Calculated properties

With r²SCAN, we obtain for a (110) film of Mn4FePtNi4 (about 9 Å thick (on the ordered crystal's own axes), with Cr for the outermost Mn) a calculated band-gap energy of 0.00 eV.